First-principles data

At the RPBE at r²SCAN's lattice level, N at the O position next to Si at the La position (N_O–Si_La) in A-La2O3 (charge -2, at a 6-fold site of O, C1 but nearly Cs symmetry, local vibrational mode: the 2nd highest of 3, mainly a stretch of O-Si) (remark: its lab check passed, but had no case like this) shows an ω_harm of 585 cm⁻¹.
According to PBEsol, the band of the symmetric Ir-O stretch of OH bonded to two Ir (one mode per cell) at the reacting site after the step RuCp2 → C10H9Ru* + H* (RuCp2 dissociates at a C-H bond of a ring) on Ir(111), with a quarter layer of O in fcc hollows (2×2) (cell area 1.0 nm²) (remark: such values missed their lab check in r2SCAN+rVV10; the product may have lower forms) has a harmonic vibrational wavenumber ν̃ of 453 cm⁻¹.
According to r2SCAN, the Sc vacancy next to H in an interstitial position (V_Sc–H_i) in cubic Sc2O3 (charge 0, C1 symmetry, local vibrational mode: the 3rd highest of 4, mainly a stretch of O-O) (remark: its lab check passed, but had no case like this) has an ω_harm of 829 cm⁻¹, a harmonic vibrational frequency with ¹⁸O substituted for ¹⁶O at the defect O atom of 806 cm⁻¹ and a harmonic wavenumber after ¹⁶O → ¹⁸O isotope substitution at an O site 1.50 Å from the defect O atom of 806 cm⁻¹.
According to rev-vdW-DF2, the band of the bend of SiH bonded to three Ru (the lower in wavenumber of 2 such; one mode per cell) at the reacting site after the step SiH3(NiPr2) → SiH3* + NiPr2* on adsorbate-free Ru(0001) (cell area 1.0 nm²) (remark: such values missed their lab check in r2SCAN+rVV10; the product may have lower forms) has a harmonic vibrational wavenumber ν̃ of 534 cm⁻¹.
According to rev-vdW-DF2, the band of the symmetric C-H stretch of CH3 bonded to Si (one mode per cell) at the reacting site before the step F* + SiMe3* → SiMe3F (earlier: SiMe3F dissociates at its bond to F) on adsorbate-free Mo(110) (cell area 1.1 nm²) (remark: such values missed their lab check in r2SCAN+rVV10) has a harmonic vibrational wavenumber ν̃ of 2913 cm⁻¹.
According to r²SCAN+rVV10, the band of the scissor of NH2 bonded to Hf (one mode per cell) at the reacting site after the step O-HfI3* + NH3 → O-HfI2(NH2)* + HI (earlier: HfI4 binds at O-H and loses I as HI) on α-cristobalite SiO2(101) surface with 4.9 single silanol groups per nm² (cell area 1.6 nm²) (remark: such values missed their lab check in r2SCAN+rVV10; the product may have lower forms) has a harmonic vibrational wavenumber ν̃ of 1532 cm⁻¹ and a vibrational wavenumber in the harmonic approximation with hydrogen exchanged for deuterium of 1139 cm⁻¹.
According to r2SCAN, Al at the Mg position next to B at the Mg position (Al_Mg–B_Mg) in MgO (charge +2, Cs symmetry, local vibrational mode: the 2nd highest of 4) (remark: its lab check passed, but had no case like this) has an ω_harm of 1152 cm⁻¹, a vibrational wavenumber in the harmonic approximation using a cell with 78 sites and a single k point of 1146 cm⁻¹, a harmonic vibrational frequency with the defect's ¹¹B replaced by ¹⁰B of 1193 cm⁻¹ and an ω_harm (¹⁶O→¹⁸O, one O at 1.41 Å from defect B) of 1143 cm⁻¹.
According to HSE06 at r²SCAN's lattice, Ga at the Al position next to H in an interstitial position (Ga_Al–H_i) in theta-Al2O3 (charge -1, C1 symmetry, local vibrational mode: the 2nd highest of 3) has an ω_harm of 1792 cm⁻¹.
At the PBEsol level, the band of the scissor of SiH2 bonded to C and Ge (one mode per cell) at the reacting site after the step SiH3CH3(g) → SiH2CH3* + H* (at two bonded surface atoms (bare Ge and bare Ge)) on Si(110) slab with H atoms on the remaining surface sites (cell area 1.3 nm²) (remark: the product may have lower forms) shows a harmonic vibrational wavenumber ν̃ of 881 cm⁻¹.
At the r2SCAN level, Si at the Y position next to Si at the Y position (Si_Y–Si_Y) in cubic Y2O3 [No. 206] (charge +2, C1 symmetry, local vibrational mode: the 4th highest of 8) (remark: its lab check passed, but had no case like this) shows an ω_harm of 776 cm⁻¹ and a harmonic LVM frequency (²⁸Si → ³⁰Si at both defect Si atoms) of 765 cm⁻¹.
According to PBEsol, the band of the bend of OH bonded to Ga and In (the higher in wavenumber of 2 such; one mode per cell) at the reacting site before the step O-AlCl2* + H2O → O-AlCl(OH)* + HCl (earlier: AlCl3 monomer binds at O-H and loses Cl as HCl) on a-InGaZnO4 terminated by OH at an areal density of 6.9 nm⁻² (cell area 1.2 nm²) (remark: such values missed their lab check in r2SCAN+rVV10; one small patch, and a learned potential made the glass) has a harmonic vibrational wavenumber ν̃ of 1088 cm⁻¹.
At the HSE06 at r²SCAN's lattice level, Si at the Ga position (Si_Ga) in CuAu-I ordered In0.5Ga0.5As (In and Ga in alternate (001) planes (the real alloy is mostly random), charge +1, D2d symmetry, local vibrational mode: the 2nd highest of 2) shows a vibrational wavenumber in the harmonic approximation using a cell with 64 sites and a single k point of 357 cm⁻¹.